Calculated properties

## ordered MoS₀.₂₅Se₁.₇₅ (P3m1), point defect V_Mo⁰ (site 1 of 4), 36-atom supercell
PBE+D3(BJ) results
remark: doubtful
net spin moment of the cell: 0.227 μB
largest spin moment on one atom: 0.073 μB

## ordered Zr₀.₅Ti₀.₅O₂ (C2/m), point defect N_O (site 1 of 4), 1 out of 24
DFT-PBEsol results
net spin moment of the cell: 1 μB
largest spin moment on one atom: 0.459 μB

## β-germanium nitride (P6₃/m), point defect Ga_Ge, 1 out of 12
DFT (r2SCAN) results
net spin moment of the cell: 1 μB
largest spin moment on one atom: 0.235 μB

## ordered WS₁.₅Se₀.₅ (Pmn2₁), point defect I_Se, 1 out of 4
PBE+D3(BJ) results
remark: doubtful
net spin moment of the cell: 0.170 μB
largest spin moment on one atom: 0.027 μB

## ordered InP₀.₂As₀.₈ (R3m), point defect Ge_As (site 1 of 4), 6.25% Ge-doped
DFT (LDA) results
remark: doubtful
net spin moment of the cell: 0.251 μB
largest spin moment on one atom: 0.069 μB

## cubic sodium molybdate, vanadium-on-molybdenum substitution, 1 out of 8
DFT-PBEsol results
net spin moment of the cell: 1 μB
largest spin moment on one atom: 0.196 μB

## ordered Mg₀.₅Zn₀.₅O (Pmmn), point defect N_O (next to 2 Mg and 4 Zn), doped at 1 in 16, biaxially strained by -2% in the (010) plane
DFT-PBEsol results
net spin moment of the cell: 0.999 μB
largest spin moment on one atom: 0.296 μB

## ordered Hf₀.₅Zr₀.₅SnS₄ (P3m1), point defect Hᵢ⁰, 36-atom supercell
PBE+D3(BJ) results
remark: doubtful
net spin moment of the cell: 0.392 μB
largest spin moment on one atom: 0.058 μB